DFT results

| formula | symmetry | theory | result |
|---|---|---|---|
| Ta5CrMn4 | P4/mmm | DFT (r2SCAN) | total DOS at the Fermi energy calculated with SOC 0.32 per eV per atom; cohesive energy Ec including the spin-orbit interaction 5.50 eV/atom |
| UMoB4 | No. 55 | DFT (r2SCAN) | total DOS at the Fermi energy calculated with SOC 0.46 per eV per atom |
| Pt2SnBi3 | Pm | r2SCAN+rVV10 | total DOS at the Fermi energy calculated with SOC 0.27 per eV per atom |
| Y3Mg2Au3Cd | No. 38 | DFT (r2SCAN) | total DOS at the Fermi energy calculated with SOC 0.65 per eV per atom |